DFT results

compound & symmetry & functional & B$_0$ [GPa] \\
\hline
KLiSi$_2$O$_5$ & P2$_1$ & r2SCAN & 46 \\